iridium monosilicide (IrSi) (Pnma), one N atom captured by the Ir monovacancy, nitrogen with 3 Si and 1 Ir in its coordination shell | r²SCAN | closest N-Si contact: 1.77 Å | closest N-Ir contact: 2.19 Å | distance from N to the nearest ideal Ir lattice site (vacant): 1.23 Å
rhodium silicide (RhSi) (Pnma), interstitial nitrogen (N_i) diffusion, highest saddle point on the [010] migration path, N adjacent to 2 Si | r²SCAN | closest N-Si contact: 1.67 Å | distance between the N atom and the closest Si site of the perfect lattice: 1.33 Å | nitrogen hopping distance: 1.60 Å